{"formula": "Mn at the fcc Cu Σ13(510)[001] STGB", "case": "replacing Cu, 3.07 solute atoms per nm²", "xc": "DFT-r2SCAN", "shortest Mn-Cu distance [Å]": 2.64, "Bader charge of the Mn solute [e]": 0.82, "expansion normal to the boundary, relative to the clean one [Å]": 0.04, "magnetic moment of the Mn solute [μB]": 4.19}
{"formula": "Mn substituting for Al at the (101)[010] symmetric tilt grain boundary in θ-CuAl2", "case": "4.34 solute atoms per nm²", "xc": "DFT-r2SCAN", "remark": "a lower structure of the clean boundary exists", "shortest Mn-Cu distance [Å]": 2.68, "shortest Mn-Al distance [Å]": 2.83, "Bader charge of the Mn solute [e]": 0.42, "expansion normal to the boundary, relative to the clean one [Å]": 0.01, "magnetic moment of the Mn solute [μB]": 3.92}